Calculated properties

Task: estimate the r2SCAN result for Mo3WAu8 in Imm2.
Answer: density 16.93 g/cm3, average distance from each atom to its closest neighbor 2.751 angstrom, lattice parameter a 8.524 angstrom, lattice constant b 9.405 angstrom, lattice parameter c 5.010 angstrom and average distance from Mo to its 12 nearest neighbors 2.862 angstrom

Q: What does r2SCAN give for lithium replacing zinc (site 3 of 3) in Zn3Cd2Mg3O8 in Pm (1 in 6)?
A: The lattice parameter a is 5.716 angstrom, the lattice constant b is 3.314 angstrom, the lattice parameter c is 10.81 angstrom, the ⟨dNN⟩ (dopant site, 4-fold coordination) is 2.019 angstrom and the change in average atomic volume is -0.298 %.